Simulation summary

* 2×1-reconstructed clean Si(001) surface at −3.0% biaxial in-plane strain, reaction SiH2Cl2(g) → SiH2Cl* + Cl* (dissociative adsorption; the two halves go to the two atoms of one dimer) at whichever two nearby dimer atoms give the lowest path (bare Si and bare Si), surface supercell of 2.22 nm²: r2SCAN+rVV10 zero-point correction to the activation barrier (from the adsorbed state) -0.01 eV, zero-point correction to the transition-state energy (relative to the separated reactants) 0.00 eV, zero-point correction to the adsorption energy before reaction 0.02 eV, zero-point correction to the reaction energy (from the separated reactants to the product) 0.02 eV